r²SCAN run on filled skutterudite Fe4BaP12 finished: formation energy = -0.43 eV/atom